GaAlPSb [P3m1, #156], neutral Al_Ga center (site 3 of 3), relative to the pure elements, supercell of 48 atoms | MS2 (remark: doubtful: it includes the strain energy of another functional's geometry) | formation energy E_f -0.2 eV